Calculated properties

Crystal & System & Functional & Remark & Result \\
\hline
Br(ads) on Mo(321) predosed with Br to 7.2 atoms per nm² & periodic surface cell of 1.11 square nanometres & rev-vdW-DF2 & - & q$_{ads}$ (Bader) -0.46 e; work function change upon adsorption, ΔΦ 0.16 eV; ω$_{max}$ of the adsorbate (harmonic) 171 1/cm \\
a-SiO_x with x = 1.5 (simulation cell: Si$_{44}$O$_{66}$) & reaction Si-Si + HCl → Si-Cl + H-Si of one molecule with one Si-Si bond, one typical bond, r = 2.31 Å, attacked Si with CN_O = 1 and CN_Si = 3, leaving Si with CN_O = 3 and CN_Si = 1, leaving-atom angles to the bond 105°/111°/116° & r²SCAN on r²SCAN+rVV10 geometries & barely checked against measurements; the glass is a bond-switching model; other bonds change too; probably about 0.2 eV too low, to judge by coupled cluster on molecules & TS energy (relative to the isolated molecule and bare glass) 1.76 eV; barrier to reaction from the molecule's energetically most favourable state beside the bond 1.81 eV \\
amorphous Ga2O3 & O atom (bonded to 3 Ga; 2.76 Å from the defect) at an O vacancy (charge +2; the missing O was bonded to 3 Ga; nearest metals Ga at 1.7 Å, Ga at 2.0 Å, Ga at 2.8 Å, Ga at 3.3 Å and Ga at 3.3 Å) & r²SCAN & not checked against measurements; a learned potential made the glass; includes a lasting rearrangement of the glass; without the cell's charged background, about 0.2 eV higher per unit of positive charge; with the core hole its sign may differ & O 1s binding energy shift without final-state effects, relative to the O average in the defect-free film -0.52 eV; initial-state O 1s core-level shift (CLS) from the same atom's binding energy in the pristine structure 0.23 eV \\
In-Ga-Zn oxide (amorphous, 2:3:1 metal atomic ratio) & O atom (neighbours Ga at 1.80 Å (which has 5 O), In at 2.03 Å (6 O), In at 2.11 Å (6 O); 3.92 Å from the defect) at an O vacancy (charge 0; the missing O was bonded to 1 In, 1 Ga and 2 Zn; nearest metals Ga at 1.3 Å, Zn at 1.8 Å, Zn at 1.9 Å, In at 2.4 Å and In at 3.3 Å), smeared by 1 eV, energy axis anchored to the peak position measured for ZnO & r²SCAN with half a core hole & not checked against measurements; a learned potential made the glass & maximum cross-section σ$_{max}$ of the 1st of 2 O K-edge absorption peaks 1.29 Mb; σ$_{peak}$ (O K-edge, 2nd of 2 peaks) 0.44 Mb \\